Computed values

In the lab, Si (Fd-3m) shows a defect level below the conduction band of 0.3 eV (for Se, double donor, D0 to D+, DLTS), a defect level below the conduction band of 306.63 meV (for Se, double donor, neutral (0/+), ground state 1s(A1), isolated tetrahedral site, absorption), a defect level below the conduction band of 300 meV (for Se, donor, thermal ionisation energy) and a defect level below the conduction band of 306.7 meV (for Se, donor, optical ionisation energy). Within HSE, a Se substitutional (Se<sub>Si</sub>) in Si (remark: further charges may be stable) is found to have a transition level ε(2+/1+) measured from the VBM of 0.47 eV, a transition level ε(2+/1+) measured down from the CBM of 0.67 eV, a transition level ε(1+/0) measured from the VBM of 0.88 eV and a transition level ε(1+/0) measured down from the CBM of 0.27 eV.